## monoclinic Cu₃LaO₆ (C2/c, no. 15)
r²SCAN results
heat of formation: -1.4 eV per atom

## monoclinic MoWO₅ (P2₁/c, no. 14)
r2SCAN+rVV10 results
heat of formation: -2.2 eV per atom

## monoclinic In₂TiGe (P2₁/c, no. 14)
r²SCAN results
heat of formation: -0.3 eV per atom

## FeVO3 (R3c)
r2SCAN+U results
heat of formation: -2.1 eV per atom

## monoclinic BeZn₄O₅ (P2₁/c, no. 14)
r²SCAN results
heat of formation: -1.9 eV per atom

## beta-indium sesquiselenide (R-3m, no. 166)
r2SCAN+rVV10 results
heat of formation: -0.7 eV per atom
observed: In2Se3 (hexagonal): formation enthalpy -343 kJ/mol, or -0.711 eV/atom

## BaZnSnSe4 (Ama2)
r²SCAN results
heat of formation: -1.2 eV per atom

## BaMnNi3ZnInGeAs (P4/nmm)
r²SCAN results
heat of formation: -0.5 eV per atom

## ScInN2 (P2/m)
r²SCAN results
heat of formation: -1.0 eV per atom

## tetragonal VLi₂F₆ (P4₂/mnm, no. 136)
r2SCAN+U results
heat of formation: -3.1 eV per atom

## Sr2SiO4 (I4/mmm)
r²SCAN results
heat of formation: -3.1 eV per atom
observed: Sr2SiO4 (phase not stated): formation enthalpy -2305 kJ/mol

## orthorhombic Rh₂ZnSiS₆ (Imm2, no. 44)
r2SCAN+rVV10 results
heat of formation: -0.8 eV per atom